Calculated properties

DFT (PBEsol) gives tetragonal AgCuHgPbSe4 (space group I-4) (remark: without LO-TO splitting) a highest optical phonon frequency at Γ of 198 cm^-1. DFT (PBEsol) predicts that Ga4NP2Sb (space group P3m1) (+2% uniaxial strain along [1-100]) has a softest optical mode frequency at q = 0 (negative if unstable) of 41.86 cm^-1.